According to r2SCAN+rVV10, anatase TiO2:Y,H (2 Y replacing Ti, 2 interstitial H, 8-formula-unit cell) (energetically preferred among sampled configurations, mechanically free, P1 structure, axes a ≤ b of the anatase parent cell) (remark: not checked against measurements; the anatase cell is partly reconstructed) has a length of lattice vector a of 3.597 Å, a unit-cell dimension b of 3.805 Å, a length of lattice vector c of 10.919 Å, a V/Z of 36.84 Å^3 and a maximum lattice angle deviation from 90° of 9.4 degrees. According to ωB97M-V//ωB97X-D3(BJ), the gas-phase dissociation PO2H⁺ → PO2 + H⁺ (remark: not checked against measurements) has a dissociation energy at 0 K of 4.56 eV. According to LC-ωPBE-D3(BJ)/SMD//B3LYP-D4, the breaking of the Si-N bond of the SiN_x model cluster Si(NH2)2(OH)-NHSiH3 by the HF/H3O⁺ pair in water (3 further explicit waters, etchant at 1 mol/L, its parts already together, a second alternative to the lowest path found, associative path) (remark: this method missed its lab check; ωB97M-V's Si-N barriers are far below those from measured etch rates) has a largest free energy barrier at 25 °C measured from the reactants or any preceding minimum of 40.6 kJ mol⁻¹. According to r²SCAN, Sn-substituted β-Ga2O3 (C2/m, Sn on Ga sites, Sn/(Sn+Ga) = 4.17 at.%, 1.6×10²¹ cm⁻³) (neutral dopants periodically arranged on C_s sites with 6-fold oxygen coordination, undoped lattice constants from r2SCAN, SOC omitted) (remark: not checked against measurements) has a doping-induced valence band edge shift (aligned at the host cores) of -0.063 eV, a spectral weight retained by the valence band edge of 96 %, a Sn contribution to the valence band maximum of 0.0 %, a CBM energy of the doped crystal relative to the pristine CBM, after alignment at the host cores of -0.149 eV, an unfolded spectral weight of the conduction band minimum of 99 % and an atom-projected weight of Sn at the conduction band edge E_C of 4.9 %. According to PBEsol + non-self-consistent spin-orbit coupling on rescaled r2SCAN geometries, an isolated 0.94 nm thick (110) slab of elemental tantalum (Ta) (Im-3m, no. 229) (4-atomic-layer film with current flowing along [001] at 300 K) (remark: not checked against measurements) has a conductance per unit width in the ballistic limit (Fermi energy shifted by -0.2 eV) of 21.6 G₀/nm, a conductance per unit width in the ballistic limit (Fermi energy shifted by -0.1 eV) of 21.0 G₀/nm, a conductance per unit width in the ballistic limit (Fermi energy shifted by +0.1 eV) of 17.6 G₀/nm and a conductance per unit width in the ballistic limit (Fermi energy shifted by +0.2 eV) of 16.6 G₀/nm. At the HSE06 level, a vacancy of Zn next to interstitial H in wurtzite ZnO (P63mc) (charge 0, spin 1/2, about C1 symmetry, nucleus: O with 3 Zn at 1.90 to 1.91 Å, 3.46 Å from the atom with the most spin, mean of 2 alike) shows a ¹⁷O principal hyperfine coupling constant (smallest in magnitude) of 0.23 MHz, a ¹⁷O A-tensor eigenvalue of intermediate magnitude of 0.25 MHz, a principal component of A(¹⁷O) with the largest absolute value of -9.73 MHz and an A_iso^core(¹⁷O) of 2.75 MHz. At the scalar-relativistic r2SCAN level, the Li + B system (two neutral atoms in free space) (screened-to-unscreened ratio of the internuclear potential, for the lowest state found) (remark: not checked against measurements) shows a Coulomb screening factor for atoms 0.6 Å apart of 0.0981, a Coulomb screening factor for atoms 0.7 Å apart of 0.0738, a Coulomb screening factor for atoms 0.8 Å apart of 0.0578, a Coulomb screening factor for atoms 0.9 Å apart of 0.0460, a Coulomb screening factor for atoms 1 Å apart of 0.0360 and a Coulomb screening factor for atoms 1.1 Å apart of 0.0270. At the scalar-relativistic r2SCAN level, the Xe + Au system (two neutral atoms in free space) (lowest-lying state found, central collision (b = 0), energy in the centre-of-mass frame) (remark: not checked against measurements) shows a turning-point distance for a collision energy of 1000 eV of 0.778 Å and a turning-point distance for a collision energy of 3000 eV of 0.572 Å. At the r2SCAN on r2SCAN+rVV10 geometries level, the reaction Si-N + NH3 → Si-NH2 + H-N of one molecule with one Si-N bond in hydrogenated amorphous silicon nitride (SiN:H) with 20% H (modelled as Si44N62H26) (at one 1.78 Å bond picked for a low transition state, with the attacked Si bonded to 1 H and 3 N, and the leaving N to 3 Si at angles of 107° and 120° to the bond) (remark: the same calculation in r2SCAN+rVV10 missed its lab check on reaction energies; the glass is a bond-switching model) shows a ΔE_r with respect to the isolated gas molecule and the empty glass host (exothermic if < 0) of -0.45 eV. According to DLPNO-CCSD(T)/CBS//B3LYP-D4 plus ωB97M-V/SMD solvation, the reaction of Si(OH)3-OH with the H2F3⁻ ion in water that breaks the Si-O bond (1 M etchant, 3 more waters treated explicitly, associative channel, distinct from the lowest-lying path found) (remark: this method missed its lab check) has a largest free energy barrier at 25 °C measured from the reactants or any preceding minimum of 56.7 kJ mol⁻¹. At the scalar-relativistic r2SCAN level, the P + Sc system (two neutral atoms in free space) (lowest state found, positive when the dipole vector (− to +) points toward Sc) shows an electric dipole moment at an internuclear distance of 1.6 Å of 2.50 D, an electric dipole moment at an internuclear distance of 1.8 Å of 5.28 D and an electric dipole moment at an internuclear distance of 2 Å of 6.44 D. According to scalar-relativistic MP2, an isolated pair of neutral He and Li atoms (lowest electronic state found, head-on collision, by centre-of-mass energy) (remark: not checked against measurements) has a turning-point distance for a collision energy of 1 eV of 1.293 Å, a turning-point distance for a collision energy of 3 eV of 1.026 Å, a turning-point distance for a collision energy of 10 eV of 0.770 Å, a turning-point distance for a collision energy of 30 eV of 0.542 Å, a turning-point distance for a collision energy of 100 eV of 0.304 Å and a turning-point distance for a collision energy of 300 eV of 0.1512 Å.